Simulation summary

Hf2NbC3 (space group P-3m1), neutral hafnium vacancy defect, 24 atoms per supercell
functional: HSE06
electronic density of states near the Fermi level (within about 0.4 eV): 0.218 states/eV per atom

SrAl6 (space group P4/mmm)
functional: PBEsol
electronic density of states near the Fermi level (within about 0.4 eV): 0.316 states/eV per atom

Ag2Cu3 (space group P42/m)
functional: r2SCAN+D3(BJ)
electronic density of states near the Fermi level (within about 0.4 eV): 0.269 states/eV per atom

In5Se6 (space group C2/m), chlorine substituting for selenium (site 2 of 2), dopant: Cl, 16.7%
functional: MVS
electronic density of states near the Fermi level (within about 0.4 eV): 0.016 states/eV per atom

A15 Cr3Ge, gallium substituting for chromium, 1/24 substitution
functional: r²SCAN
electronic density of states near the Fermi level (within about 0.4 eV): 0.737 states/eV per atom

ordered Ta0.25Nb0.75C (space group Pm-3m), neutral niobium vacancy defect, 32 atoms per supercell
functional: r²SCAN
electronic density of states near the Fermi level (within about 0.4 eV): 0.329 states/eV per atom

W5Mo7 (space group P2/m), vanadium substituting for molybdenum (site 4 of 4), 1/14 substitution
functional: PBEsol
electronic density of states near the Fermi level (within about 0.4 eV): 0.544 states/eV per atom

Ta6Mo (space group R-3m), tungsten substituting for tantalum (next to 3 Mo and 11 Ta), 1/24 substitution
functional: vdW-DF3-opt2
electronic density of states near the Fermi level (within about 0.4 eV): 1.156 states/eV per atom

Mo4Cr3 (space group P6/mmm)
functional: HISS
electronic density of states near the Fermi level (within about 0.4 eV): 0.629 states/eV per atom

Au5AgGa2 (space group I4/mcm), neutral gallium vacancy defect, 32 atoms per supercell
functional: HSE06
electronic density of states near the Fermi level (within about 0.4 eV): 0.221 states/eV per atom

Y4Ag3Zn (space group P4/mmm)
functional: optB88-vdW
electronic density of states near the Fermi level (within about 0.4 eV): 0.895 states/eV per atom

Pd14CuBi (space group Amm2), neutral palladium vacancy defect (site 5 of 7), 32 atoms per supercell
functional: PBEsol
electronic density of states near the Fermi level (within about 0.4 eV): 1.322 states/eV per atom